Task: estimate the AM05 result for titanium on the barium site in BaZrO3 (barium zirconium oxide) (#140) (1 of 6 replaced).
Answer: total spin magnetic moment of the cell 2 Bohr magnetons and largest local spin magnetic moment μ_spin 1.491 Bohr magnetons

Task: estimate the HSE12s result for Ti3MoC3N (#160).
Answer: N(E) within ~0.2 eV of E_F 0.288 states/eV per atom

Q: What does hybrid DFT (HSE06) give for cadmium on the gold site in Pt3Au2 (#164) (1 of 14 replaced) (remark: doubtful: it includes the strain energy of another functional's geometry)?
A: The substitutional energy is -1.3 eV.

Q: What does r2SCAN+SOC give for a neutral Mo-on-Re antisite (site 2 of 2) in a sheet of MoReS4 (36-atom cell, from the pure elements) (remark: doubtful: it includes the strain energy of another functional's geometry)?
A: The formation energy is -1.3 eV.

Q: What does DFT (PBEsol) give for InAlSe2 (R3m)?
A: The incompressibility is 51 GPa.

Q: What does r2SCAN+rVV10 give for W2Te5Se (P1)?
A: The formation enthalpy is 0.0 eV/atom.

Q: What does MACE-MPA-0 (machine-learned potential) give for AlInBi4Se8 (#10)?
A: The Θ_D (elastic) is 151.1 K.

Q: What does PBEsol+DMFT give for the (010) alpha-PbCl2-type manganous fluoride surface (d_slab = 10.5 Å) (remark: not the ground state)?
A: The largest screened d-shell local moment in the paramagnetic phase is 4.924 Bohr magnetons and the instantaneous d-shell moment (maximum over sites) is 4.932 Bohr magnetons.

Task: estimate the hybrid DFT (HSE06) result for Ba4SbBr5 (C2/m).
Answer: calculated largest gap near E_F 2.338 eV and calculated ε(lowest unoccupied) − ε(highest occupied) 2.338 eV

Task: estimate the DFT-LDA result for NbMoSe2Te2 (#8).
Answer: N(E) within ~0.2 eV of E_F 0.693 states/eV per atom

Task: estimate the MACE-MPA-0 (machine-learned potential) result for Sc4AgZn5 (#123).
Answer: volume per atom 18 A^3/atom

Task: estimate the DFT-LDA result for CuSbSe (#198).
Answer: N(E) within ~0.4 eV of E_F 0.462 states/eV per atom